formula; symmetry; method; G [GPa]; E-modulus [GPa]
Y5AgBi3; P63/mcm; r²SCAN; 31; 80
NiIrIn3; P21/m, no. 11; GGA-PBEsol; 52; 138
HfTa2Co2CuInSnGe; P3m1, no. 156; r²SCAN; 89.3; 226
CrNb5Se8; Pm, no. 6; r²SCAN; 41; 102
AlB12C6N10; Pmm2, no. 25; r²SCAN; 93; 226
AcNi2B2C; I4/mmm, no. 139; r²SCAN; 69; 182
LiSrYMg3N4; C2/m, no. 12; r²SCAN; 89; 213
LiYS2; R-3m, no. 166; r2SCAN+rVV10; 33; 83